{"compound": "ZrTi4N5", "space_group": "C2/m, no. 12", "method": "DFT (PBEsol)", "shortest center-to-vertex distance in the Ti coordination polyhedron [Å]": 2.058, "maximum distance from Ti to its first-shell neighbors [Å]": 2.204}
{"compound": "ZrTiN2", "space_group": "P2/m, no. 10", "method": "DFT (PBEsol)", "shortest center-to-vertex distance in the Ti coordination polyhedron [Å]": 2.116, "maximum distance from Ti to its first-shell neighbors [Å]": 2.181}
{"compound": "HfTi2VO8", "space_group": "P2, no. 3", "method": "DFT (PBEsol)", "shortest center-to-vertex distance in the Ti coordination polyhedron [Å]": 1.860, "maximum distance from Ti to its first-shell neighbors [Å]": 2.119}